DFT results

r2SCAN predicts that Sr3Cu2Cd2As4 (P-3m1) has an electron density of states mass of 0.33 m_e, an effective density of conduction states at 300 K of 4.8e+18 per cm³, a distance to the next conduction band of 0.19 eV, a hole mass of 0.28 m_e, a hole density of states mass of 0.63 m_e and an effective density of valence states at 300 K of 1.3e+19 per cm³.
r²SCAN+rVV10 predicts that orthorhombic B3H12N (Cmcm) has an electron effective mass of 0.91 electron masses.
r²SCAN+U+rVV10 predicts that triclinic Cl6LiW (P1) has a computed band gap of 1.22 eV.
r2SCAN gives tetragonal MoO6Y2 (I41/acd) an electrons per atom (filled shells, Y 4d) of 1.1, a band centre from the valence band top (filled shells, Y 4d) of -2.37 eV, an electrons per atom (filled shells, Mo 4d) of 3.4, a band centre from the valence band top (filled shells, Mo 4d) of -4.87 eV, an electrons per atom (filled shells, O 2p) of 4.8 and a band centre from the valence band top (filled shells, O 2p) of -2.47 eV.
r²SCAN+rVV10 gives tetragonal La5SiTe4 (I4/m) a states at Fermi level with spin-orbit coupling of 0.54 per eV per atom.
r2SCAN predicts that monoclinic Ca2LaO6Sb (P21/c) has a bulk over shear modulus of 2.13, a longitudinal sound speed of 6.41 km/s, a transverse sound speed of 3.45 km/s, a mean sound speed of 3.85 km/s, a Debye temperature of 475 K and a minimum lattice thermal conductivity of 1.3 W/(m K).
r²SCAN+U predicts that orthorhombic Cl4Li2V (Cmmm) has a gap slope with pressure of -10.9 meV/GPa, a computed gap slope with log volume of 0.29 eV, a computed least direct gap slope with log volume of 0.28 eV, a log moment slope with log volume of 0.03 and a hydrostatic bulk modulus of 26.7 GPa.
r2SCAN predicts that tetragonal Si3Y5 (I4/mcm) has a states at the Fermi level of 0.64 per eV per atom.
HSE06 predicts that trigonal CaO6PtRh (P-31c) has a computed band gap of 0.22 eV.
r2SCAN gives triclinic AlAs2O7Rb (P-1) a hole mass (at 6° from b) of 3.6 m_e, a hole mass (at 7° from the normal to the ab plane) of 6.6 m_e and a hole mass (at 12° from a) of 21 m_e.
r2SCAN gives hexagonal Ni2ZnZr (P63/mmc) a colour CIELAB (L*) of 76, a colour CIELAB (a*) of 4, a colour CIELAB (b*) of 3 and a colour CIELAB (C*) of 5.
r2SCAN gives rhombohedral GaLa4Zn2 (R-3m) a permittivity at 633 nm (ε1) of -6.1 and a permittivity at 633 nm (ε2) of 20.